First-principles data

scheelite LiGdF4; r2SCAN+rVV10; formation energy -4.03 eV/atom
Ce2Mn2Cu15 (R-3m); PBE; volume 14.3 Å³/atom
tetragonal HfCo2Ge2 (I4/mmm); PBE; calculated band gap 0.00 eV
Rb3AsSe4 (I-43m); r2SCAN+rVV10 (remark: the crystal is unstable); energy given off on taking up O2 4.00 eV per molecule
trigonal Ta3TeI7 (P3m1); vdW-DF-cx; density 7.57 g/cm³; energy above competing phases -35 meV/atom
m-Li2ZrO3; r2SCAN0; net magnetic moment 0.00 μB/atom
trigonal CsLiNb2O6 (P-3); r2SCAN+rVV10; density 4.20 g/cm³; energy above competing phases 51 meV/atom; cohesive energy 6.06 eV/atom
monoclinic Cu2GeTe3 (Cc); HSE06; calculated band gap 0.39 eV
trigonal Mn3NiZnIn (P3m1); r2SCAN; density 7.41 g/cm³; energy above competing phases 64 meV/atom; cohesive energy 3.12 eV/atom; states at Fermi level 0.42 per eV per atom
KTaWO6 (Ima2); r2SCAN; calculated band gap 3.74 eV
rhombohedral MnFeNbO6 (R3); r2SCANh; calculated least direct gap 3.08 eV; density 4.94 g/cm³
trigonal LiBiTe2 (P-3m1); rev-vdW-DF2; net magnetic moment 0.00 μB/atom
cubic Ir2NbSb (Fm-3m); r2SCAN+rVV10; formation energy 0.11 eV/atom
tetragonal MnF2 (I4_1/amd); r2SCAN+U+rVV10; net magnetic moment 0.00 μB/atom
monoclinic Sr2GaO2(BO3) (C2); r2SCAN+U; net magnetic moment 0.00 μB/atom
BaMg2Sb2 (P-3m1); r2SCAN; bulk modulus 40 GPa